DFT results

tetragonal K-Ca-Bi compound KCaBi [P4/nmm], temperature: 300 / Boltzmann equation in PET-MAD, on a structure that the potential relaxed and DFT didn't / average lattice thermal conductivity at 300 K from the Boltzmann transport equation with a machine-learned potential: 1.47 W/(m·K) / highest principal lattice thermal conductivity at 300 K from the Peierls–Boltzmann equation with a machine-learned force field: 1.78 W/(m·K) / MLIP-BTE phonon thermal conductivity at 300 K, minimised over all directions: 0.86 W/(m·K) / lattice thermal conductivity anisotropy ratio κ$_{max}$/κ$_{min}$ at 300 K (BTE, machine-learned potential): 2.07 / average lattice thermal conductivity without isotope scattering at 300 K from the Boltzmann transport equation with a machine-learned interatomic potential: 1.49 W/(m·K) / MLIP-BTE average phonon linewidth normalized by frequency at 300 K: 3.0 %
delafossite RhCuO$_{2}$, temperature: 300 / Boltzmann equation in PET-MAD (on a structure that the potential relaxed and DFT didn't) / average lattice thermal conductivity at 300 K from the Boltzmann transport equation with a machine-learned potential: 47.70 W/(m·K) / highest principal lattice thermal conductivity at 300 K from the Peierls–Boltzmann equation with a machine-learned force field: 48.80 W/(m·K) / MLIP-BTE phonon thermal conductivity at 300 K, minimised over all directions: 45.5 W/(m·K) / lattice thermal conductivity anisotropy ratio κ$_{max}$/κ$_{min}$ at 300 K (BTE, machine-learned potential): 1.07 / average lattice thermal conductivity without isotope scattering at 300 K from the Boltzmann transport equation with a machine-learned interatomic potential: 48.80 W/(m·K) / MLIP-BTE average phonon linewidth normalized by frequency at 300 K: 4.0 %
SrPtRh2O6 [C2/m], temperature: 300 / Boltzmann equation in PET-MAD, on a structure that the potential relaxed and DFT didn't / average lattice thermal conductivity at 300 K from the Boltzmann transport equation with a machine-learned potential: 17.51 W/(m·K) / highest principal lattice thermal conductivity at 300 K from the Peierls–Boltzmann equation with a machine-learned force field: 26.83 W/(m·K) / MLIP-BTE phonon thermal conductivity at 300 K, minimised over all directions: 4.33 W/(m·K) / lattice thermal conductivity anisotropy ratio κ$_{max}$/κ$_{min}$ at 300 K (BTE, machine-learned potential): 6.19 / average lattice thermal conductivity without isotope scattering at 300 K from the Boltzmann transport equation with a machine-learned interatomic potential: 17.60 W/(m·K) / MLIP-BTE average phonon linewidth normalized by frequency at 300 K: 0.6 %
ZnSi3P4 [P2/m], temperature: 300 / Boltzmann equation in PET-MAD, on a structure that the potential relaxed and DFT didn't / average lattice thermal conductivity at 300 K from the Boltzmann transport equation with a machine-learned potential: 14.63 W/(m·K) / highest principal lattice thermal conductivity at 300 K from the Peierls–Boltzmann equation with a machine-learned force field: 27.82 W/(m·K) / MLIP-BTE phonon thermal conductivity at 300 K, minimised over all directions: 3.83 W/(m·K) / lattice thermal conductivity anisotropy ratio κ$_{max}$/κ$_{min}$ at 300 K (BTE, machine-learned potential): 7.26 / average lattice thermal conductivity without isotope scattering at 300 K from the Boltzmann transport equation with a machine-learned interatomic potential: 15.01 W/(m·K) / MLIP-BTE average phonon linewidth normalized by frequency at 300 K: 0.7 %
trigonal barium calcium phosphide BaCa$_{2}$P$_{2}$ [P$\bar{3}$m1], temperature: 300 / Boltzmann equation in PET-MAD, on a structure that the potential relaxed and DFT didn't / average lattice thermal conductivity at 300 K from the Boltzmann transport equation with a machine-learned potential: 4.42 W/(m·K) / highest principal lattice thermal conductivity at 300 K from the Peierls–Boltzmann equation with a machine-learned force field: 4.82 W/(m·K) / MLIP-BTE phonon thermal conductivity at 300 K, minimised over all directions: 3.63 W/(m·K) / lattice thermal conductivity anisotropy ratio κ$_{max}$/κ$_{min}$ at 300 K (BTE, machine-learned potential): 1.33 / average lattice thermal conductivity without isotope scattering at 300 K from the Boltzmann transport equation with a machine-learned interatomic potential: 4.45 W/(m·K) / MLIP-BTE average phonon linewidth normalized by frequency at 300 K: 1.5 %
orthorhombic barium zirconium sulfide Ba$_{2}$ZrS$_{4}$ [Cmce], temperature: 300 / Boltzmann equation in PET-MAD, on a structure that the potential relaxed and DFT didn't / average lattice thermal conductivity at 300 K from the Boltzmann transport equation with a machine-learned potential: 1.16 W/(m·K) / highest principal lattice thermal conductivity at 300 K from the Peierls–Boltzmann equation with a machine-learned force field: 1.44 W/(m·K) / MLIP-BTE phonon thermal conductivity at 300 K, minimised over all directions: 0.74 W/(m·K) / lattice thermal conductivity anisotropy ratio κ$_{max}$/κ$_{min}$ at 300 K (BTE, machine-learned potential): 1.93 / average lattice thermal conductivity without isotope scattering at 300 K from the Boltzmann transport equation with a machine-learned interatomic potential: 1.17 W/(m·K) / MLIP-BTE average phonon linewidth normalized by frequency at 300 K: 7.5 %
Hf2ZrGeO8 [I-42m], temperature: 300 / Boltzmann equation in PET-MAD (on a structure that the potential relaxed and DFT didn't) / average lattice thermal conductivity at 300 K from the Boltzmann transport equation with a machine-learned potential: 3.10 W/(m·K) / highest principal lattice thermal conductivity at 300 K from the Peierls–Boltzmann equation with a machine-learned force field: 3.60 W/(m·K) / MLIP-BTE phonon thermal conductivity at 300 K, minimised over all directions: 2.10 W/(m·K) / lattice thermal conductivity anisotropy ratio κ$_{max}$/κ$_{min}$ at 300 K (BTE, machine-learned potential): 1.70 / average lattice thermal conductivity without isotope scattering at 300 K from the Boltzmann transport equation with a machine-learned interatomic potential: 3.10 W/(m·K) / MLIP-BTE average phonon linewidth normalized by frequency at 300 K: 3.1 %
BaBi2S4 [Pnma], temperature: 300 / Boltzmann equation in PET-OMAD, on a structure that the potential relaxed and DFT didn't / average lattice thermal conductivity at 300 K from the Boltzmann transport equation with a machine-learned potential: 1.30 W/(m·K) / highest principal lattice thermal conductivity at 300 K from the Peierls–Boltzmann equation with a machine-learned force field: 1.89 W/(m·K) / MLIP-BTE phonon thermal conductivity at 300 K, minimised over all directions: 0.82 W/(m·K) / lattice thermal conductivity anisotropy ratio κ$_{max}$/κ$_{min}$ at 300 K (BTE, machine-learned potential): 2.30 / average lattice thermal conductivity without isotope scattering at 300 K from the Boltzmann transport equation with a machine-learned interatomic potential: 1.30 W/(m·K) / MLIP-BTE average phonon linewidth normalized by frequency at 300 K: 5.6 %
hexagonal rubidium zinc aluminum phosphide RbZnAlP$_{2}$ [P6$_{3}$mc], temperature: 300 / Boltzmann equation in PET-MAD, on a structure that the potential relaxed and DFT didn't / average lattice thermal conductivity at 300 K from the Boltzmann transport equation with a machine-learned potential: 5.38 W/(m·K) / highest principal lattice thermal conductivity at 300 K from the Peierls–Boltzmann equation with a machine-learned force field: 7.08 W/(m·K) / MLIP-BTE phonon thermal conductivity at 300 K, minimised over all directions: 1.99 W/(m·K) / lattice thermal conductivity anisotropy ratio κ$_{max}$/κ$_{min}$ at 300 K (BTE, machine-learned potential): 3.56 / average lattice thermal conductivity without isotope scattering at 300 K from the Boltzmann transport equation with a machine-learned interatomic potential: 5.47 W/(m·K) / MLIP-BTE average phonon linewidth normalized by frequency at 300 K: 1.7 %
monoclinic strontium cadmium selenide Sr$_{5}$Cd$_{2}$Se$_{7}$ [C2/m], temperature: 300 / Boltzmann equation in PET-MAD, on a structure that the potential relaxed and DFT didn't / average lattice thermal conductivity at 300 K from the Boltzmann transport equation with a machine-learned potential: 1.18 W/(m·K) / highest principal lattice thermal conductivity at 300 K from the Peierls–Boltzmann equation with a machine-learned force field: 1.36 W/(m·K) / MLIP-BTE phonon thermal conductivity at 300 K, minimised over all directions: 1.00 W/(m·K) / lattice thermal conductivity anisotropy ratio κ$_{max}$/κ$_{min}$ at 300 K (BTE, machine-learned potential): 1.36 / average lattice thermal conductivity without isotope scattering at 300 K from the Boltzmann transport equation with a machine-learned interatomic potential: 1.19 W/(m·K) / MLIP-BTE average phonon linewidth normalized by frequency at 300 K: 4.7 %
orthorhombic barium indium telluride BaIn$_{2}$Te$_{4}$ [Cccm], temperature: 300 / Boltzmann equation in PET-MAD, on a structure that the potential relaxed and DFT didn't / average lattice thermal conductivity at 300 K from the Boltzmann transport equation with a machine-learned potential: 1.22 W/(m·K) / highest principal lattice thermal conductivity at 300 K from the Peierls–Boltzmann equation with a machine-learned force field: 1.64 W/(m·K) / MLIP-BTE phonon thermal conductivity at 300 K, minimised over all directions: 1.00 W/(m·K) / lattice thermal conductivity anisotropy ratio κ$_{max}$/κ$_{min}$ at 300 K (BTE, machine-learned potential): 1.64 / average lattice thermal conductivity without isotope scattering at 300 K from the Boltzmann transport equation with a machine-learned interatomic potential: 1.23 W/(m·K) / MLIP-BTE average phonon linewidth normalized by frequency at 300 K: 1.9 %
rhombohedral lithium lutetium sulfide LiLuS$_{2}$ [R$\bar{3}$m], temperature: 300 / Boltzmann equation in PET-MAD, on a structure that the potential relaxed and DFT didn't / average lattice thermal conductivity at 300 K from the Boltzmann transport equation with a machine-learned potential: 2.92 W/(m·K) / highest principal lattice thermal conductivity at 300 K from the Peierls–Boltzmann equation with a machine-learned force field: 3.73 W/(m·K) / MLIP-BTE phonon thermal conductivity at 300 K, minimised over all directions: 1.31 W/(m·K) / lattice thermal conductivity anisotropy ratio κ$_{max}$/κ$_{min}$ at 300 K (BTE, machine-learned potential): 2.86 / average lattice thermal conductivity without isotope scattering at 300 K from the Boltzmann transport equation with a machine-learned interatomic potential: 2.93 W/(m·K) / MLIP-BTE average phonon linewidth normalized by frequency at 300 K: 6.5 %
tetragonal BeSrPF [P4/nmm], temperature: 300 / Boltzmann equation in PET-OMAD (on a structure that the potential relaxed and DFT didn't) / average lattice thermal conductivity at 300 K from the Boltzmann transport equation with a machine-learned potential: 8.90 W/(m·K) / highest principal lattice thermal conductivity at 300 K from the Peierls–Boltzmann equation with a machine-learned force field: 11.10 W/(m·K) / MLIP-BTE phonon thermal conductivity at 300 K, minimised over all directions: 4.60 W/(m·K) / lattice thermal conductivity anisotropy ratio κ$_{max}$/κ$_{min}$ at 300 K (BTE, machine-learned potential): 2.43 / average lattice thermal conductivity without isotope scattering at 300 K from the Boltzmann transport equation with a machine-learned interatomic potential: 9.00 W/(m·K) / MLIP-BTE average phonon linewidth normalized by frequency at 300 K: 1.4 %
monoclinic ordered NaNbTe0.5S1.5 [Pm], temperature: 300 / Boltzmann equation in PET-MAD, on a structure that the potential relaxed and DFT didn't / average lattice thermal conductivity at 300 K from the Boltzmann transport equation with a machine-learned potential: 5.20 W/(m·K) / highest principal lattice thermal conductivity at 300 K from the Peierls–Boltzmann equation with a machine-learned force field: 8.27 W/(m·K) / MLIP-BTE phonon thermal conductivity at 300 K, minimised over all directions: 1.55 W/(m·K) / lattice thermal conductivity anisotropy ratio κ$_{max}$/κ$_{min}$ at 300 K (BTE, machine-learned potential): 5.34 / average lattice thermal conductivity without isotope scattering at 300 K from the Boltzmann transport equation with a machine-learned interatomic potential: 5.25 W/(m·K) / MLIP-BTE average phonon linewidth normalized by frequency at 300 K: 1.4 %
double perovskite barium magnesium tungstate [Fm$\bar{3}$m], temperature: 300 / Boltzmann equation in PET-MAD, on a structure that the potential relaxed and DFT didn't / average lattice thermal conductivity at 300 K from the Boltzmann transport equation with a machine-learned potential: 8.42 W/(m·K) / highest principal lattice thermal conductivity at 300 K from the Peierls–Boltzmann equation with a machine-learned force field: 8.42 W/(m·K) / MLIP-BTE phonon thermal conductivity at 300 K, minimised over all directions: 8.42 W/(m·K) / lattice thermal conductivity anisotropy ratio κ$_{max}$/κ$_{min}$ at 300 K (BTE, machine-learned potential): 1.00 / average lattice thermal conductivity without isotope scattering at 300 K from the Boltzmann transport equation with a machine-learned interatomic potential: 8.53 W/(m·K) / MLIP-BTE average phonon linewidth normalized by frequency at 300 K: 1.4 %
CaMgHgP2 [P3m1], temperature: 300, grain: 50 / Boltzmann equation in PET-MAD, on a structure that the potential relaxed and DFT didn't / average lattice thermal conductivity at 300 K from the Boltzmann transport equation with a machine-learned potential: 2.27 W/(m·K) / highest principal lattice thermal conductivity at 300 K from the Peierls–Boltzmann equation with a machine-learned force field: 2.46 W/(m·K) / MLIP-BTE phonon thermal conductivity at 300 K, minimised over all directions: 1.87 W/(m·K) / lattice thermal conductivity anisotropy ratio κ$_{max}$/κ$_{min}$ at 300 K (BTE, machine-learned potential): 1.32 / average lattice thermal conductivity without isotope scattering at 300 K from the Boltzmann transport equation with a machine-learned interatomic potential: 2.29 W/(m·K) / MLIP-BTE average phonon linewidth normalized by frequency at 300 K: 2.5 %
Ca2LaSbO6 [Pc], temperature: 300 / Boltzmann equation in PET-MAD, on a structure that the potential relaxed and DFT didn't / average lattice thermal conductivity at 300 K from the Boltzmann transport equation with a machine-learned potential: 2.34 W/(m·K) / highest principal lattice thermal conductivity at 300 K from the Peierls–Boltzmann equation with a machine-learned force field: 2.55 W/(m·K) / MLIP-BTE phonon thermal conductivity at 300 K, minimised over all directions: 2.13 W/(m·K) / lattice thermal conductivity anisotropy ratio κ$_{max}$/κ$_{min}$ at 300 K (BTE, machine-learned potential): 1.20 / average lattice thermal conductivity without isotope scattering at 300 K from the Boltzmann transport equation with a machine-learned interatomic potential: 2.34 W/(m·K) / MLIP-BTE average phonon linewidth normalized by frequency at 300 K: 3.1 %
RbLaW2O8 [I-4], temperature: 300 / Boltzmann equation in PET-MAD, on a structure that the potential relaxed and DFT didn't / average lattice thermal conductivity at 300 K from the Boltzmann transport equation with a machine-learned potential: 1.92 W/(m·K) / highest principal lattice thermal conductivity at 300 K from the Peierls–Boltzmann equation with a machine-learned force field: 2.09 W/(m·K) / MLIP-BTE phonon thermal conductivity at 300 K, minimised over all directions: 1.58 W/(m·K) / lattice thermal conductivity anisotropy ratio κ$_{max}$/κ$_{min}$ at 300 K (BTE, machine-learned potential): 1.32 / average lattice thermal conductivity without isotope scattering at 300 K from the Boltzmann transport equation with a machine-learned interatomic potential: 1.92 W/(m·K) / MLIP-BTE average phonon linewidth normalized by frequency at 300 K: 3.2 %
RbCaSb [Pnma], temperature: 300 / Boltzmann equation in PET-MAD (on a structure that the potential relaxed and DFT didn't) / average lattice thermal conductivity at 300 K from the Boltzmann transport equation with a machine-learned potential: 1.80 W/(m·K) / highest principal lattice thermal conductivity at 300 K from the Peierls–Boltzmann equation with a machine-learned force field: 2.40 W/(m·K) / MLIP-BTE phonon thermal conductivity at 300 K, minimised over all directions: 1.40 W/(m·K) / lattice thermal conductivity anisotropy ratio κ$_{max}$/κ$_{min}$ at 300 K (BTE, machine-learned potential): 1.67 / average lattice thermal conductivity without isotope scattering at 300 K from the Boltzmann transport equation with a machine-learned interatomic potential: 1.80 W/(m·K) / MLIP-BTE average phonon linewidth normalized by frequency at 300 K: 1.4 %
SmThN2I [P3m1], temperature: 300 / Boltzmann equation in PET-OMat, on a structure that the potential relaxed and DFT didn't / average lattice thermal conductivity at 300 K from the Boltzmann transport equation with a machine-learned potential: 6.78 W/(m·K) / highest principal lattice thermal conductivity at 300 K from the Peierls–Boltzmann equation with a machine-learned force field: 9.24 W/(m·K) / MLIP-BTE phonon thermal conductivity at 300 K, minimised over all directions: 1.86 W/(m·K) / lattice thermal conductivity anisotropy ratio κ$_{max}$/κ$_{min}$ at 300 K (BTE, machine-learned potential): 4.96 / average lattice thermal conductivity without isotope scattering at 300 K from the Boltzmann transport equation with a machine-learned interatomic potential: 6.87 W/(m·K) / MLIP-BTE average phonon linewidth normalized by frequency at 300 K: 1.3 %
sulvanite copper niobium selenide, temperature: 300 / Boltzmann equation in PET-OMAD (on a structure that the potential relaxed and DFT didn't) / average lattice thermal conductivity at 300 K from the Boltzmann transport equation with a machine-learned potential: 5.22 W/(m·K)
rhombohedral strontium uranium oxide SrU$_{2}$O$_{7}$ [R$\bar{3}$m], temperature: 300 / Boltzmann equation in PET-OMat, on a structure that the potential relaxed and DFT didn't / average lattice thermal conductivity at 300 K from the Boltzmann transport equation with a machine-learned potential: 3.46 W/(m·K) / highest principal lattice thermal conductivity at 300 K from the Peierls–Boltzmann equation with a machine-learned force field: 3.54 W/(m·K) / MLIP-BTE phonon thermal conductivity at 300 K, minimised over all directions: 3.42 W/(m·K) / lattice thermal conductivity anisotropy ratio κ$_{max}$/κ$_{min}$ at 300 K (BTE, machine-learned potential): 1.03 / average lattice thermal conductivity without isotope scattering at 300 K from the Boltzmann transport equation with a machine-learned interatomic potential: 3.46 W/(m·K) / MLIP-BTE average phonon linewidth normalized by frequency at 300 K: 4.7 %
tetragonal silver platinum oxide Ag$_{2}$Pt$_{2}$O$_{3}$ [I4$_{1}$/amd], temperature: 300 / Boltzmann equation in PET-MAD, on a structure that the potential relaxed and DFT didn't / average lattice thermal conductivity at 300 K from the Boltzmann transport equation with a machine-learned potential: 6.21 W/(m·K) / highest principal lattice thermal conductivity at 300 K from the Peierls–Boltzmann equation with a machine-learned force field: 7.16 W/(m·K) / MLIP-BTE phonon thermal conductivity at 300 K, minimised over all directions: 4.31 W/(m·K) / lattice thermal conductivity anisotropy ratio κ$_{max}$/κ$_{min}$ at 300 K (BTE, machine-learned potential): 1.66 / average lattice thermal conductivity without isotope scattering at 300 K from the Boltzmann transport equation with a machine-learned interatomic potential: 6.29 W/(m·K) / MLIP-BTE average phonon linewidth normalized by frequency at 300 K: 4.2 %
orthorhombic sodium mercury tin selenide Na$_{2}$HgSnSe$_{4}$ [Pmn2$_{1}$], temperature: 300 / Boltzmann equation in PET-MAD, on a structure that the potential relaxed and DFT didn't / average lattice thermal conductivity at 300 K from the Boltzmann transport equation with a machine-learned potential: 0.47 W/(m·K) / highest principal lattice thermal conductivity at 300 K from the Peierls–Boltzmann equation with a machine-learned force field: 0.60 W/(m·K) / MLIP-BTE phonon thermal conductivity at 300 K, minimised over all directions: 0.36 W/(m·K) / lattice thermal conductivity anisotropy ratio κ$_{max}$/κ$_{min}$ at 300 K (BTE, machine-learned potential): 1.68 / average lattice thermal conductivity without isotope scattering at 300 K from the Boltzmann transport equation with a machine-learned interatomic potential: 0.47 W/(m·K) / MLIP-BTE average phonon linewidth normalized by frequency at 300 K: 7.3 %
orthorhombic strontium bismuth vanadium oxide Sr$_{2}$BiVO$_{6}$ [Cmc2$_{1}$], temperature: 300 / Boltzmann equation in PET-MAD, on a structure that the potential relaxed and DFT didn't / average lattice thermal conductivity at 300 K from the Boltzmann transport equation with a machine-learned potential: 1.91 W/(m·K) / highest principal lattice thermal conductivity at 300 K from the Peierls–Boltzmann equation with a machine-learned force field: 3.21 W/(m·K) / MLIP-BTE phonon thermal conductivity at 300 K, minimised over all directions: 0.97 W/(m·K) / lattice thermal conductivity anisotropy ratio κ$_{max}$/κ$_{min}$ at 300 K (BTE, machine-learned potential): 3.30 / average lattice thermal conductivity without isotope scattering at 300 K from the Boltzmann transport equation with a machine-learned interatomic potential: 1.91 W/(m·K) / MLIP-BTE average phonon linewidth normalized by frequency at 300 K: 3.1 %
CsRbGeSe3 [C2/m], temperature: 300 / Boltzmann equation in PET-MAD, on a structure that the potential relaxed and DFT didn't / average lattice thermal conductivity at 300 K from the Boltzmann transport equation with a machine-learned potential: 0.36 W/(m·K) / highest principal lattice thermal conductivity at 300 K from the Peierls–Boltzmann equation with a machine-learned force field: 0.44 W/(m·K) / MLIP-BTE phonon thermal conductivity at 300 K, minimised over all directions: 0.26 W/(m·K) / lattice thermal conductivity anisotropy ratio κ$_{max}$/κ$_{min}$ at 300 K (BTE, machine-learned potential): 1.66 / average lattice thermal conductivity without isotope scattering at 300 K from the Boltzmann transport equation with a machine-learned interatomic potential: 0.37 W/(m·K) / MLIP-BTE average phonon linewidth normalized by frequency at 300 K: 7.9 %
trigonal PtGe$_{2}$O$_{6}$ [P$\bar{3}$1m], temperature: 300, grain: 20 / Boltzmann equation in PET-MAD (on a structure that the potential relaxed and DFT didn't) / average lattice thermal conductivity at 300 K from the Boltzmann transport equation with a machine-learned potential: 44.40 W/(m·K) / highest principal lattice thermal conductivity at 300 K from the Peierls–Boltzmann equation with a machine-learned force field: 47.00 W/(m·K) / MLIP-BTE phonon thermal conductivity at 300 K, minimised over all directions: 43.1 W/(m·K) / lattice thermal conductivity anisotropy ratio κ$_{max}$/κ$_{min}$ at 300 K (BTE, machine-learned potential): 1.09 / average lattice thermal conductivity without isotope scattering at 300 K from the Boltzmann transport equation with a machine-learned interatomic potential: 46.00 W/(m·K) / MLIP-BTE average phonon linewidth normalized by frequency at 300 K: 0.7 %
rhombohedral copper(I) gallium oxide (CuGaO$_{2}$) [R$\bar{3}$m], temperature: 300 / Boltzmann equation in PET-MAD, on a structure that the potential relaxed and DFT didn't / average lattice thermal conductivity at 300 K from the Boltzmann transport equation with a machine-learned potential: 26.15 W/(m·K) / highest principal lattice thermal conductivity at 300 K from the Peierls–Boltzmann equation with a machine-learned force field: 41.52 W/(m·K) / MLIP-BTE phonon thermal conductivity at 300 K, minimised over all directions: 18.46 W/(m·K) / lattice thermal conductivity anisotropy ratio κ$_{max}$/κ$_{min}$ at 300 K (BTE, machine-learned potential): 2.25 / average lattice thermal conductivity without isotope scattering at 300 K from the Boltzmann transport equation with a machine-learned interatomic potential: 26.71 W/(m·K) / MLIP-BTE average phonon linewidth normalized by frequency at 300 K: 2.1 %
hexagonal potassium barium antimonide KBaSb [P6$_{3}$/mmc], temperature: 300 / Boltzmann equation in PET-MAD, on a structure that the potential relaxed and DFT didn't / average lattice thermal conductivity at 300 K from the Boltzmann transport equation with a machine-learned potential: 1.01 W/(m·K) / highest principal lattice thermal conductivity at 300 K from the Peierls–Boltzmann equation with a machine-learned force field: 1.14 W/(m·K) / MLIP-BTE phonon thermal conductivity at 300 K, minimised over all directions: 0.94 W/(m·K) / lattice thermal conductivity anisotropy ratio κ$_{max}$/κ$_{min}$ at 300 K (BTE, machine-learned potential): 1.21 / average lattice thermal conductivity without isotope scattering at 300 K from the Boltzmann transport equation with a machine-learned interatomic potential: 1.01 W/(m·K) / MLIP-BTE average phonon linewidth normalized by frequency at 300 K: 3.6 %
hexagonal samarium magnesium copper arsenide SmMgCuAs$_{2}$ [P6$_{3}$mc], temperature: 300 / Boltzmann equation in PET-OMat, on a structure that the potential relaxed and DFT didn't / average lattice thermal conductivity at 300 K from the Boltzmann transport equation with a machine-learned potential: 4.67 W/(m·K) / highest principal lattice thermal conductivity at 300 K from the Peierls–Boltzmann equation with a machine-learned force field: 5.77 W/(m·K) / MLIP-BTE phonon thermal conductivity at 300 K, minimised over all directions: 2.48 W/(m·K) / lattice thermal conductivity anisotropy ratio κ$_{max}$/κ$_{min}$ at 300 K (BTE, machine-learned potential): 2.33 / average lattice thermal conductivity without isotope scattering at 300 K from the Boltzmann transport equation with a machine-learned interatomic potential: 4.73 W/(m·K) / MLIP-BTE average phonon linewidth normalized by frequency at 300 K: 1.5 %
Cs2LiAuO2 [Fmmm], temperature: 300 / Boltzmann equation in PET-MAD, on a structure that the potential relaxed and DFT didn't / average lattice thermal conductivity at 300 K from the Boltzmann transport equation with a machine-learned potential: 0.97 W/(m·K) / highest principal lattice thermal conductivity at 300 K from the Peierls–Boltzmann equation with a machine-learned force field: 1.31 W/(m·K) / MLIP-BTE phonon thermal conductivity at 300 K, minimised over all directions: 0.50 W/(m·K) / lattice thermal conductivity anisotropy ratio κ$_{max}$/κ$_{min}$ at 300 K (BTE, machine-learned potential): 2.64 / average lattice thermal conductivity without isotope scattering at 300 K from the Boltzmann transport equation with a machine-learned interatomic potential: 0.97 W/(m·K) / MLIP-BTE average phonon linewidth normalized by frequency at 300 K: 4.7 %
monoclinic potassium lanthanum palladium oxide KLaPdO$_{3}$ [C2/m], temperature: 300 / Boltzmann equation in PET-MAD, on a structure that the potential relaxed and DFT didn't / average lattice thermal conductivity at 300 K from the Boltzmann transport equation with a machine-learned potential: 3.57 W/(m·K) / highest principal lattice thermal conductivity at 300 K from the Peierls–Boltzmann equation with a machine-learned force field: 5.12 W/(m·K) / MLIP-BTE phonon thermal conductivity at 300 K, minimised over all directions: 1.23 W/(m·K) / lattice thermal conductivity anisotropy ratio κ$_{max}$/κ$_{min}$ at 300 K (BTE, machine-learned potential): 4.15 / average lattice thermal conductivity without isotope scattering at 300 K from the Boltzmann transport equation with a machine-learned interatomic potential: 3.59 W/(m·K) / MLIP-BTE average phonon linewidth normalized by frequency at 300 K: 3.6 %